[r2SCAN+rVV10] cubic SrS (100)/hexagonal MoTe2 (0001) junction: separation work = 0.354 J/m^2, minimum interfacial distance = 3.75 Å, interface dipole (ID) = -0.285 eV
[r2SCAN+rVV10] delafossite PtCoO2 (0001)/hexagonal Pr (0001) junction: separation work = 5.50 J/m^2, minimum interfacial distance = 2.57 Å, work function difference (PtCoO2 minus Pr) = 1.90 eV
[r2SCAN+rVV10] Cm AlGa3N4(010) [wurtzite (11-20)] on I-42d AgGaS2(103): separation work = 1.16 J/m^2, minimum interfacial distance = 1.93 Å, interface dipole (ID) = -0.983 eV
[r2SCAN+rVV10] fcc Pt (100)/cubic ZnSe (100) junction, lattice match 2 (remark: this method failed a lab check: work of separation): separation work = 2.58 J/m^2
[r2SCAN+rVV10] cubic CdTe (111)A/hexagonal MoTe2 (0001) junction, lattice match 2: separation work = 0.293 J/m^2, minimum interfacial distance = 3.42 Å, interface dipole (ID) = 0.313 eV
[r2SCAN+rVV10] cubic Fe (110)/orthorhombic P2O5 (100) junction (remark: this method failed a lab check: work of separation): separation work = 0.319 J/m^2
[r2SCAN+rVV10] P-3m1 MgCl2(0001) on P41212 MgAs4(100): separation work = 0.122 J/m^2, minimum interfacial distance = 2.83 Å, interface dipole (ID) = -0.465 eV
[r2SCAN+rVV10] Fd-3m MgAl2O4(111) on Cm ScAl3N4(010) [wurtzite (11-20)]: separation work = 2.53 J/m^2, minimum interfacial distance = 1.76 Å, interface dipole (ID) = -1.59 eV
[r2SCAN+rVV10] rhombohedral CdCl2 (0001)/tetragonal ZnCN2 (110) junction: separation work = 0.226 J/m^2, minimum interfacial distance = 3.07 Å, interface dipole (ID) = -0.249 eV
[r2SCAN+rVV10] Fm-3m PrH2(111) on Fm-3m CaO(100) (remark: this method failed a lab check: work of separation): separation work = 0.793 J/m^2
[r2SCAN+rVV10] cubic BaF2 (111)/orthorhombic La3TaO7 (110) junction, lattice match 2: separation work = 0.642 J/m^2, minimum interfacial distance = 2.44 Å, interface dipole (ID) = -0.541 eV
[r2SCAN+rVV10] orthorhombic CaTi2O4 (001)/fcc Cu (111) junction, lattice match 2: separation work = 1.82 J/m^2, minimum interfacial distance = 2.80 Å, work function difference (CaTi2O4 minus Cu) = -2.09 eV
[r2SCAN+rVV10] fcc Au (111)/mullite-type Bi2Al4O9 (010) junction (remark: this method failed a lab check: work of separation): separation work = 0.363 J/m^2
[r2SCAN+rVV10] body-centered tetragonal In (110)/orthorhombic AlGaN2 (100) [wurtzite (11-20)] junction (remark: this method failed a lab check: work of separation): separation work = 1.25 J/m^2
[r2SCAN+rVV10] Fm-3m LiI(100) on F-43m InAs(100): separation work = 0.530 J/m^2, minimum interfacial distance = 2.72 Å, interface dipole (ID) = -0.369 eV
[r2SCAN+rVV10] rock-salt LiF (100)/orthorhombic InGaN2 (010) [wurtzite (10-10)] junction, lattice match 2: separation work = 0.817 J/m^2, minimum interfacial distance = 2.01 Å, interface dipole (ID) = -1.09 eV